We ran rev-vdW-DF2//r2SCAN+rVV10 on the reaction Sc(tfac)2* + F* → Sc vacancy + ScF(tfac)2(g) (tfac = trifluoroacetylacetonate) at a top Sc atom (originally bonded to 5 F) on ScF3(100) slab at its fivefold-coordinated site (cell area 1.62 nm²) (remark: not checked against measurements; a state may be metastable; includes a rearrangement of the surface; the vacancy's form may be peculiar to r2SCAN+rVV10) and found that its desorption energy of the etch product is 4.17 eV.

When the reaction ZnBr2* → ZnBr2(g) at the added Zn atom (originally bonded to 5 F) on (110) surface of ZnF2 with one extra ZnF2 unit (cell area 1.65 nm²) is calculated with r2SCAN+rVV10 (remark: not checked against measurements), the desorption energy of the etch product is 1.90 eV.

When the reaction Cu(CNCH3)* + Cl* → Cu vacancy + CuCl(CNCH3)(g) at a top Cu atom (originally bonded to 3 Cl) on CuCl(110) slab (cell area 1.60 nm²) is calculated with r2SCAN+rVV10 (remark: not checked against measurements; the whole slab distorted, so it may not be the real surface), the desorption energy of the etch product is 1.80 eV.

When the reaction AlCl3(py)* + 3 H* (on O) → Al vacancy holding 3 H + AlCl3(py)(g) (py = pyridine) at a top Al atom (originally bonded to 3 O) on bare α-Al2O3(0001) (1.37 nm² cell) is calculated with HSE06-D3(BJ)//r2SCAN+rVV10 (remark: not checked against measurements; a state may be metastable), the desorption energy of the etch product is 2.97 eV.

We ran ωB97M-V//r2SCAN+rVV10 on the reaction Sr(CO)2* + 2 F* → Sr vacancy + SrF2(CO)2(g) at a top Sr atom (originally bonded to 7 F) on SrF2(111) slab (cell area 1.29 nm²) (remark: not checked against measurements; a state may be metastable) and found that its desorption energy of the etch product is 4.77 eV.

We ran ωB97M-V//r2SCAN+rVV10 on the reaction Ag(CO)* + Cl* → Ag vacancy + AgCl(CO)(g) at a top Ag atom (originally bonded to 4 Cl) on AgCl(100) slab (cell area 1.81 nm²) (remark: not checked against measurements; the whole slab distorted, so it may not be the real surface) and found that its desorption energy of the etch product is 2.46 eV.

When the reaction La(OH)* + 2 Cl* → La vacancy + LaCl2(OH)(g) at a top La atom (originally bonded to 8 Cl) on LaCl3(10-10) slab (cell area 1.96 nm²) is calculated with ωB97M-V//r2SCAN+rVV10 (remark: not checked against measurements), the desorption energy of the etch product is 5.55 eV.

When the reaction PbBr2* → Pb vacancy + PbBr2(g) at a top Pb atom (originally bonded to 7 F) on (111) face of β-PbF2 (cell area 1.35 nm²) is calculated with HSE06-D3(BJ)//r2SCAN+rVV10 (remark: not checked against measurements; may include a rearrangement of the surface; the vacancy's form may be peculiar to r2SCAN+rVV10), the desorption energy of the etch product is 2.95 eV.

We ran ωB97M-V//r2SCAN+rVV10 on the reaction Zn(PEt3)2* + 2 Cl* → Zn vacancy + ZnCl2(PEt3)2(g) at a top Zn atom (originally bonded to 4 Cl) on (100) surface of δ-ZnCl2 (cell area 1.82 nm²) (remark: not checked against measurements) and found that its desorption energy of the etch product is 2.44 eV.

We ran ωB97M-V//r2SCAN+rVV10 on the reaction Sn(THF)* + 4 F* → Sn vacancy + SnF4(THF)(g) at a top Sn atom (originally bonded to 5 O and 1 F) on fluorinated rutile SnO2(110) (9.3 F/nm²) (cell area 1.29 nm²) (remark: not checked against measurements; a state may be metastable; sensitive to the slab's thickness) and found that its desorption energy of the etch product is 4.25 eV.

When the reaction Zr(CH3CN)* + 4 F* → Zr vacancy + ZrF4(CH3CN)(g) at a top Zr atom (originally bonded to 6 F; already out on the surface, 6.4 Å from its lattice site) on fluorinated monoclinic ZrO2(-111), with 18.0 F per nm² (in a rebuilt form of the surface, 1.33 nm² cell) is calculated with RPBE//r2SCAN+rVV10 (remark: not checked against measurements; includes a rearrangement of the surface; the surface has many rebuilt forms, and lower ones may exist; the surface is metastable, as it has a lower form), the desorption energy of the etch product is 0.55 eV.

We ran RPBE//r2SCAN+rVV10 on the reaction Ga(C2H5)3* → Ga vacancy + Ga(C2H5)3(g) at a top Ga atom (originally bonded to 5 F) on GaF3(01-12) slab at its fivefold-coordinated site (cell area 2.01 nm²) (remark: not checked against measurements; a state may be metastable) and found that its desorption energy of the etch product is 0.93 eV.